Computed values

At the PBE level, Sc2O2Se (space group I4/mmm, tetragonal) shows an elastic constant C13 of 37.42 GPa, an elastic constant C33 of 170.8 GPa, an elastic constant C44 of 2.59 GPa and a VRH Poisson's ratio of 0.371. According to PW91, Pb3Sn2TiO9 (space group Pm, monoclinic) has a hole effective mass (harmonic mean over directions) of 0.825 m_e. At the HSE06@PBE level, a nanosheet of PtTe2 shows an ionization potential of 4.94 eV. At the PBE level, RuAs4 (space group P21/c) shows an average volume per atom of 19.3 A^3/atom. According to GW (G0W0@PBE), cubic perovskite CsCaF3 (space group Pm-3m) has a computed VBM–CBM gap of 10.44 eV. According to PBE0, SnCSi14 (space group P-42m, tetragonal) has a computed VBM–CBM gap of 1.37 eV. According to AM05, Pt10AuAlP2 (space group Pmmm, orthorhombic) (remark: doubtful) has a DOS within ~0.4 eV of E_F of 0.461 states/eV per atom. At the r²SCAN level, YB3O6 (space group Ibam) shows a hole effective mass (harmonic mean over directions) of 2.275 m_e. According to rev-vdW-DF2, GeGa2Te4 (space group R3m, rhombohedral) (+1.6% biaxial strain parallel to (0001), zero out-of-plane strain) has an E(ε) − E(0) of 4.681 meV/atom and a direction-averaged in-plane stress σ_ip (positive for tension) of 1.684 GPa. According to PBEsol, Pt2Co2GeSi3 (space group Pm) has an E_f of -0.64 eV/atom. At the WC level, Ti3VCN3 (space group Amm2, orthorhombic) shows a DOS within ~0.2 eV of E_F of 0.429 states/eV per atom. According to PBE, RhF3 (space group R-3c, rhombohedral) has a hole effective mass (harmonic mean over directions) of 2.704 m_e.